When ZnHg7Se4Te4 (space group P3m1) is calculated with HSE06 (remark: doubtful: it includes the strain energy of another functional's geometry), the energy of mixing from Zn2SeTe and Hg2SeTe in the P3m1 structure is 9.858 meV/atom.
We ran B1WC on Zn5Hg3Se4Te4 (space group Cm) (remark: doubtful: it includes the strain energy of another functional's geometry) and found that its energy of mixing from Zn2SeTe and Hg2SeTe in the P3m1 structure is 16.95 meV/atom.